| formula | symmetry | case | method | remark | effective mass of electrons [m_e] |
|---|---|---|---|---|---|
| chromium oxybromide (CrOBr) | - | 2D slab, +1.5% biaxial strain in its plane | PBE+U | - | 1.01 |
| Sb2SSeTe | R3m | - | PBE+D3 | - | 0.25 |
| Ga4ScYN6 | Cm, #8 | - | GLLB-SC | - | 0.38 |
| In2Ag2GeS6 | Cc, #9 | - | r2SCAN+rVV10 | - | 0.23 |
| Al4P2AsSb | Pmm2 | at 1.5 GPa | PBEsol | - | 0.27 |
| YScInN3 | Imm2 | +1.8% shear strain between [001] and [100] | r2SCAN+rVV10 | - | 0.42 |
| GaAlS3 | R-3c | - | PBEsol | - | 0.34 |
| cubic strontium stannate | - | - | PBEsol | - | 0.15 |
| Ba2SnTiO6 | Fm-3m | -2% uniaxial strain along [110] | PBEsol | doubtful | 0.51 |
| AlGa2InO6 | Cm, #8 | at 6 GPa | r2SCAN | - | 0.26 |
| cadmium fluoride (CdF2) | - | 2D slab, +2% biaxial strain in its plane | PW91 | - | 0.56 |
| TiSnSi2O8 | I-4m2, #119 | - | PBE | - | 0.49 |
| Ga2In3ScN6 | Cm, #8 | on the lattice of ScIn3Al2N6 | BLYP | - | 0.15 |
| TiHfPb2O6 | P4mm, #99 | - | SCAN | doubtful | 0.51 |
| RbAgO | I4/mmm | -1% biaxial strain in the (001) plane | PBEsol | - | 0.49 |
| Sn2CdMgO6 | Cm, #8 | -1% uniaxial strain along [100] | PBE | - | 0.23 |
| Ga5P4As | Cm | - | SCAN | doubtful | 0.30 |
| GeSi2N4 | Cc | -2% biaxial strain in the (001) plane | PBE | - | 0.54 |
| ZrHfS4 | - | 2D slab | PBEsol | doubtful | 0.45 |
| GaY4N5 | R-3m, #166 | - | PBE | - | 0.27 |
| SrIn2Se4 | Cccm | - | PBEsol+D3(BJ) | - | 0.19 |
| Nb2Pd3S8 | Pbam, #55 | - | PBEsol | - | 0.57 |
| SnGe2N4 | Imma, #74 | - | LDA | - | 0.16 |
| BST50 (BaSrTi2O6) | P4/mmm, #123 | - | PBEsol | - | 0.56 |
| Y2Sc2AlInN6 | P2/m | -3% biaxial strain in the (001) plane | r2SCAN | doubtful | 0.40 |
| Zn2Na2CSe | P4mm, #99 | -1.5% uniaxial strain along [110] | PBEsol | - | 0.11 |
| In2Zn2O5 | P6_3/mmc, #194 | - | PBE | - | 0.13 |
| Sr2MgGe2O7 | P-421m | +0.5% uniaxial strain along [001] | PBEsol | - | 0.40 |
| Al4Sb3As | P-43m | - | PBE | - | 0.17 |
| Al5InN6 | Cm, #8 | - | PBEsol+D3(BJ) | - | 0.31 |
| WHfO5 | Pm, #6 | +1.2% shear strain between [010] and [001] | mBJ | - | 0.92 |
| ZnCd2S2Se | Imm2, #44 | +2% uniaxial strain along [100] | PBEsol | - | 0.10 |